DFT results

Q: What does SCAN give for zinc thiogallate (Fd-3m)?
A: The average electron effective mass is 0.41 m_e.

Task: estimate the LAK result for ordered Cd2Sn0.5Si0.5O4 (P2/m) (under 6 GPa).
Answer: calculated band gap Eg 1.45 eV

Task: estimate the DFT (r2SCAN) result for Al3AsSb2 (Cm).
Answer: atomic volume 22.1 A^3/atom

Q: What does RS-DDH give for C10H16O5 (P1)?
A: The calculated band gap Eg is 9.19 eV.

Task: estimate the MACE-MPA-0 (machine-learned potential) result for ordered AlP0.625As0.375 (Pm).
Answer: atomic volume 21.6 A^3/atom

Q: What does DFT-PBEsol give for cubic SrVO3 (sheared by +4.5% between the [110] and [001] axes) (remark: doubtful: the k-mesh, or the interpolation on it, may be too coarse)?
A: The magnetic moment is 0.07 μ_B/atom.

Task: estimate the DFT-PBEsol result for CoNi2Ga intermetallic (P4/mmm).
Answer: magnetocrystalline anisotropy energy density (positive for an easy axis) 1.222 MJ/m³, mL (most magnetic element) 0.085 μ_B and Poisson's ratio (Voigt–Reuss–Hill average) 0.336

Task: estimate the DFT (r2SCAN) result for the potassium scandium bismuth sulfide K2Sc2Bi2S (I4/mmm).
Answer: mean density of states in a window of roughly ±0.2 eV centred on EF 0.184 states/eV per atom